the reaction Ta(CH3)(NH2)Cl2* + H* → Ta(NH2)Cl2* + CH4* on N-terminated ε-TaN(10-11) was studied in RPBE//rev-vdW-DF2 (remark: a lower path, on which other bonds change too, may exist; a much lower path may exist), where its activation energy relative to the separately adsorbed reactants equals 1.52 eV. Within RPBE//rev-vdW-DF2, the step from cyclo[C(C(CH$_{3}$)$_{2}$)CHCHC(CH$_{3}$)(O)CHCH]* and O* (initial state) to cyclo[C(C(CH$_{2}$)(CH$_{3}$))CHCHC(CH$_{3}$)(O)CHCH]* and OH* (final state) on the Ru(10-11) facet is found to have an activation energy relative to the separately adsorbed reactants of 1.29 eV. the reaction CH$_{3}$CHC(O)CHCHCHCH* + O* → CH$_{3}$CHC(O)CHCHCHC* + OH* on the Rh(111) surface was studied in optB88-vdW//rev-vdW-DF2 (remark: the same calculation in rev-vdW-DF2 missed its lab check), where its activation energy relative to the separately adsorbed reactants equals 1.32 eV. Within RPBE//rev-vdW-DF2, the reaction Ir(EtCp)(CO)2* + O* → Ir(cyclo[C(CHCH3)CHCHCHCH])(CO)2* + OH* on Ir(111) is found to have an activation energy relative to the separately adsorbed reactants of 1.14 eV. the reaction CHCHCCHC* + O* → CCHCCHC* + OH* on the Ni(111) surface was studied in RPBE//rev-vdW-DF2, where its activation energy relative to the separately adsorbed reactants equals 1.61 eV. the reaction AlH3Cl* + WCl4* → WHCl4* + AlH2Cl* on W(110) was studied in RPBE//rev-vdW-DF2 (remark: only an estimate, as no saddle converged), where its activation energy relative to the separately adsorbed reactants equals 0.77 eV. the reaction Co(CO)$_{3}$(NO)* + O* → Co(CO)$_{2}$(NO)* + CO$_{2}$* on the Co(0001) surface was studied in optB88-vdW//rev-vdW-DF2 (remark: the same calculation in rev-vdW-DF2 missed its lab check; a ligand is bound by another atom than usual; only an estimate, as no saddle converged), where its activation energy relative to the separately adsorbed reactants equals 1.58 eV. the reaction AlH(CH3)2I* + TiI3* → Al(CH3)2I* + TiHI3* on Al-terminated Al3Ti(110) was studied in rev-vdW-DF2 (remark: this method missed its lab check; a bond is so stretched that an adsorbate may be little more than its pieces; the saddle is only one stage's, and another may be higher; the barrier may be far too high, as the path may not begin at the reactant's lowest pose; DFT didn't follow the whole path), where its activation energy relative to the separately adsorbed reactants equals 0.56 eV.